First-principles data

* Ru(0001) surface covered by disordered RuO$_2$ with 3.8 OH/nm² (Ru native-oxide model), MoOF4 adsorbed, 1.57 nm² cell: r2SCAN+rVV10 (remark: a structure isn't fully relaxed; one patch of a glass that a learned potential made; the reference surface relaxed to a lower form) shortest distance from the molecule's Mo to the surface's O 1.89 Å, shortest distance from the molecule's F to the surface's Ru 2.07 Å, shortest distance from the molecule's F to the surface's H 1.93 Å, maximum fractional increase in the molecule's Mo-F bond length upon adsorption 18 %, net Bader charge of the adsorbed molecule -0.33 e
* bare amorphous HfO2, MoOCl4 adsorbed, 1.19 nm² cell: r2SCAN+rVV10 (remark: one patch of a glass that a learned potential made; the adsorbed molecule has a nearly broken bond) shortest distance from the molecule's Mo to the surface's O 1.79 Å, shortest distance from the molecule's Cl to the surface's Hf 2.46 Å, shortest distance from the molecule's O to the surface's Hf 2.30 Å, maximum fractional increase in the molecule's Mo-Cl bond length upon adsorption 24 %, net Bader charge of the adsorbed molecule -0.48 e
* a-SiO$_2$ (4.1 OH/nm²), MoOF4 adsorbed on a full inhibitor layer of acetic acid (bound by AcOH + OH* → C2H3O2* + H2O; 3.4 per nm²), less one molecule per cell,, 1.45 nm² cell: r2SCAN+rVV10 (remark: one patch of a glass that a learned potential made; the slab has a lower form) shortest distance from the molecule's Mo to the surface's O 2.35 Å, height of the precursor Mo atom above the topmost heavy atom of the undisturbed layer -1.5 Å, net Bader charge of the adsorbed molecule -0.09 e
* amorphous WO$_3$ surface bearing 4.1 OH groups per square nanometer, a model of the native oxide on W metal, MoCl5 adsorbed on a full inhibitor layer of butanethiol (bound by BuSH + OH* → C4H9S* + H2O; 4.1 per nm²), less one molecule per cell,, 1.46 nm² cell: r2SCAN+rVV10 (remark: one patch of a glass that a learned potential made) shortest distance from the molecule's Mo to the surface's O 2.13 Å, height of the precursor Mo atom above the topmost heavy atom of the undisturbed layer -2.1 Å, net Bader charge of the adsorbed molecule -0.11 e
* amorphous Ta2O5 with 4.7 OH per nm², MoO2Br2 adsorbed, 1.27 nm² cell: r2SCAN+rVV10 (remark: includes a surface proton's move; one patch of a glass that a learned potential made; the slab has a lower form) shortest distance from the molecule's Mo to the surface's O 1.91 Å, shortest distance from the molecule's O to the surface's H 1.66 Å, maximum fractional increase in the molecule's Mo-Br bond length upon adsorption 11 %, net Bader charge of the adsorbed molecule -0.26 e
* Cu2O(100) with 5.6 bridging OH per nm² (a model of copper's native oxide), MoO2Br2 adsorbed, 1.43 nm² cell: r2SCAN+rVV10 (remark: an electron probably moves on adsorption) shortest distance from the molecule's Mo to the surface's O 2.20 Å, shortest distance from the molecule's O to the surface's Cu 2.03 Å, maximum fractional increase in the molecule's Mo-O bond length upon adsorption 8 %, net Bader charge of the adsorbed molecule -0.64 e